Calculations on the etch step (*N)SiF3 + F2(g) → *NF + SiF4(g) (F2 breaking the last Si-N back bond; once the site has reacted with 2 HF) on non-crystalline Si3N4 with areal densities of 4.3 fluorine atoms/nm² and 4.3 NH groups/nm² (at the silicon atom originally bound to fluorine at 1.57, 1.58 and 1.58 Å and to nitrogen at 1.67 Å, with the 1.67 Å bond being cleaved, 1.16 nm² slab model) with r²SCAN+rVV10 (remark: its edge-sharing tetrahedra may be unusually reactive; one patch of a glass that a learned potential made; one site of one small amorphous model; the surface is metastable, as it has a lower form) yield a length of the new N-F bond in the product of 1.46 Å.